DFT results

We ran r²SCAN on orthorhombic Sn2OFBr (space group Cmme, no. 67) and found that its hole effective mass mh* harmonically averaged over directions is 1.507 m_0. We ran LDA on tetragonal InAl3Sb4 (space group P-4m2, no. 115) (on the lattice of GaAl3Sb4) and found that its hole effective mass mh* harmonically averaged over directions is 0.165 m_0. When tetragonal Mg2CdZnS4 (space group I-42m, no. 121) is calculated with r²SCAN, the hole effective mass mh* harmonically averaged over directions is 0.546 m_0 and the maximum zone-centre phonon frequency ω_max of the modelled cell is 347.5 cm⁻¹. We ran r²SCAN on monoclinic FrAgCu2TeSe (space group Cm, no. 8) (1 + 1 superlattice) and found that its hole effective mass mh* harmonically averaged over directions is 0.579 m_0 and its maximum zone-centre phonon frequency ω_max of the modelled cell is 305.3 cm⁻¹. We ran r²SCAN on monoclinic LiTa2NbO8 (space group Cm, no. 8) (remark: doubtful) and found that its hole effective mass mh* harmonically averaged over directions is 3.897 m_0. When rhombohedral Mg3Zn4S5Se2 (space group R3m, no. 160) is calculated with rev-vdW-DF2, the hole effective mass mh* harmonically averaged over directions is 0.603 m_0. When IrPTe (space group P213) is calculated with LDA, the hole effective mass mh* harmonically averaged over directions is 0.363 m_0, the isotropic shear modulus μ (Hill approximation) is 112.4 GPa, the modulus of elasticity (Hill average) is 281.2 GPa, the single-crystal elastic constant C11 is 381.9 GPa and the single-crystal elastic constant C12 is 91.85 GPa. We ran r²SCAN on rhombohedral Sr4SnSe5 (space group R-3m, no. 166) and found that its hole effective mass mh* harmonically averaged over directions is 2.502 m_0.